{"formula": "fluorinated (001) surface of monoclinic HfO₂ with a bridging F coverage of 7.6 nm⁻²", "case": "surface Hf atom (bonded to 4 O, 2 F and H, and to B of the adsorbate; 1.0 Å below the adsorbate-free surface's top heavy atom) beside reacted B2H6 (rearranged), θ = 0.95 nm⁻²", "xc": "r2SCAN+rVV10", "remark": "one of several forms of this termination; the surface is metastable, as it has a lower form; other products may be lower", "shortest bond length Hf-O [Å]": 2.03, "longest bond length Hf-O [Å]": 2.27, "shortest bond length Hf-F [Å]": 2.09, "longest bond length Hf-F [Å]": 2.12, "bond length Hf-H [Å]": 2.19, "bond length Hf-B (to the adsorbate) [Å]": 2.69}